Computed values

According to r2SCAN+rVV10, one triplet O2 molecule in amorphous-phase MgAl$_2$O$_4$ (at rest in the lowest-energy site of one cell, centered 2.29 Å from the nearest atom of the pristine glass, shortest contact O–Mg 2.24 Å) (remark: a learned potential made the glass; bonds of the glass change; the search can miss sites where the gas takes an electron or reacts) has a QTAIM charge of the molecule of -0.15 e, an integrated spin density on the molecule divided by the free-molecule value of 0.94, an internuclear distance of the molecule's bond of 1.237 angstrom, a max. glass-atom displacement of 0.32 angstrom and a glass strain energy of 0.22 eV.
According to r2SCAN+rVV10, one H2O molecule in amorphous Nb2O5 (at one cell's lowest site, centred 2.54 Å from the nearest atom of the undisturbed glass, closest contact H to O 1.55 Å, at rest) (remark: a learned potential made the glass; for the intact gas, which may also react with the glass) has a QTAIM charge of the molecule of 0.06 e, an internuclear distance of the longest bond in the molecule of 1.017 angstrom, a max. glass-atom displacement of 0.28 angstrom and a glass strain energy of 0.48 eV.
According to r2SCAN+rVV10, one CH4 molecule in amorphous TiSi2O6 (at one cell's bottleneck, in a ring of 3 Ti, 4 Si and 7 O atoms, centred 2.17 Å from the nearest atom of the undisturbed glass, closest contact H to O 2.09 Å, at the transition state) (remark: a learned potential made the glass) has a QTAIM charge of the molecule of 0.01 e, an internuclear distance of the longest bond in the molecule of 1.085 angstrom, a max. glass-atom displacement of 0.57 angstrom and a glass strain energy of 0.88 eV.